{"compound": "cubic IrSbTe", "space_group": "P2_13", "method": "r²SCAN", "formation energy from the elements [eV/atom]": -0.5}
{"compound": "Rb2In3Sb3Te", "space_group": "Cm", "method": "r2SCAN+rVV10", "K0 [GPa]": 19}